Computed values

crystal & space group & case & functional & result & lab value \\
\hline
hafnium boride HfB & I4₁/amd & (001) facet & DFT (r2SCAN) & work function φ 3.45 eV & - \\
Sc₂PdB₃C₃Bi & P3 & - & Boltzmann equation in r2SCAN & off-diagonal share of the lattice thermal conductivity at room temperature from r2SCAN Boltzmann transport 1.48 %; mode-averaged phonon linewidth normalized by frequency at room temperature with the r2SCAN meta-GGA 3.3 % & - \\
NF3 & R3m & (12-32) surface & r2SCAN+rVV10 & specific surface energy 0.08 J/m^2 & - \\
Ba₂OTe & P4/nmm & - & r2SCAN+rVV10 & heat of formation -2.52 eV per atom & - \\
ordered Mg₀.₂Zn₀.₈S & Cmc2₁ & - & r2SCAN+rVV10 & net magnetization 0.00 μB per atom & - \\
HfBi₂PbBa₄O₁₂ & R3̄ & - & DFT (r2SCAN) & heat of formation -2.36 eV per atom & - \\
zirconium gallium oxide Zr₃GaO & Cmcm & - & DFT (r2SCAN) & volumetric mass density 7.04 g/cc; ΔE vs. competing phases -2 meV/atom; cohesive energy (E_coh) 6.05 eV per atom; DOS at the Fermi level 0.47 per eV per atom & - \\
ordered AgTa₀.₅Nb₀.₅O₃ & R3 & - & r2SCAN with the gap of HSE06, with independent particles & film extinction coefficient at 193 nm 1.32; refractive index n of the film at 193 nm 2.42 & - \\
ordered NaIn₀.₇₅Al₀.₂₅Te₂ & Cc & - & Meep, on r2SCAN+rVV10 with the gap of HSE06 & wire-grid extinction ratio (ER) at λ = 248 nm 47.9 dB; transmission of the wire grid at 248 nm 40 % & - \\
indium telluride InTe & Pnnm & - & DFT (r2SCAN) & heat of formation -0.41 eV per atom & InTe (I4/mcm): formation enthalpy = -17.2 kcal/mol (298 K) \\
lithium copper hydride Li₂CuH₄ & I4/mmm & - & DFT (r2SCAN) & net magnetization 0.00 μB per atom & - \\
Sn₇Al₂Pt₃Lu₁₀Ce₂O₄₂ & P3̄m1 & - & DFT (r2SCAN) & mean atomic volume 12.1 Å³/atom & - \\